[DFT-r2SCAN] CaIrIn5 (P4/mmm): average volume per atom = 23 A^3/atom
[r2SCAN+rVV10] C4H7LiO2 (P21/c): ratio of bulk modulus to shear modulus = 2.02, longitudinal elastic wave velocity (v_l) = 4.17 km/s, transverse elastic wave velocity v_t = 2.28 km/s, average sound speed v_avg = 2.54 km/s, Debye characteristic temperature = 368 K, minimum lattice thermal conductivity = 1.1 W/m-K
[DFT-r2SCAN] Pt2TiSn (Cmcm): formation energy from the elements = -0.8 eV per atom
[DFT-r2SCAN] Ag2AuGeS4 (I-42m): average volume per atom = 22 A^3/atom
[DFT-r2SCAN] Au2 Ba1 Ga1 Sn1 (P4/nmm): imaginary part of the interband dielectric function at 3 eV = 8.0, imaginary part of the interband dielectric function at 5 eV = 6.0
[r2SCAN+rVV10] Te5 Zr1 (Cm): effective electron mass in the b direction = 0.12 mₑ, effective electron mass in the a direction = 0.14 mₑ, m_e* (⊥ ab) = 1.1 mₑ
[DFT-r2SCAN] Ir1 Mg4 Sr1 (Pmma): reflectance at 450 nm = 53 %, reflectance at 550 nm = 57 %, reflectance at 633 nm = 64 %, reflectance at 650 nm = 65 %
[r2SCAN+rVV10] Ba1 Te3 Zr1 (Pnma): density-of-states mass of conduction electrons = 1.0 mₑ, N_C (300 K) = 2.6e+19 per cm³, energy separation to the next conduction band = 0.00 eV, effective mass of a hole (m*_h) = 0.60 mₑ, hole density-of-states effective mass = 1.2 mₑ, valence band effective density of states N_v at 300 K = 3.5e+19 per cm³
[DFT-r2SCAN] Cr1 Mn3 S6 (R-3): saturation magnetization = 0.96 T, spin polarization at E_F = 100 %
[DFT-r2SCAN] Ni1 P1 Ta1 (P21/m): imaginary part of the interband dielectric function at 0.5 eV = 72, imaginary part of the interband dielectric function at 0.75 eV = 49, imaginary part of the interband dielectric function at 1 eV = 37, imaginary part of the interband dielectric function at 1.25 eV = 27, imaginary part of the interband dielectric function at 1.5 eV = 23, imaginary part of the interband dielectric function at 2 eV = 18
[DFT-r2SCAN] Co2 Ga3 Y1 (P6/mmm): plasma frequency ω_p = 1.73 eV, rms band velocity at the Fermi level = 2.24 ×10⁵ m/s, ρ·λ = 45.3 ×10⁻¹⁶ Ω m², lowest plasma frequency ω_p = 1.52 eV, maximum plasma frequency = 1.83 eV, product of resistivity and electron mean free path along the most favourable axis = 41.9 ×10⁻¹⁶ Ω m²
[r2SCAN+rVV10] Cl6 K1 Li2 Y1 (R3): density-of-states mass of conduction electrons = 20 mₑ, N_C (300 K) = 2.3e+21 per cm³, energy separation to the next conduction band = 0.01 eV, effective mass of a hole (m*_h) = 6.7 mₑ, hole density-of-states effective mass = 19 mₑ, valence band effective density of states N_v at 300 K = 2.1e+21 per cm³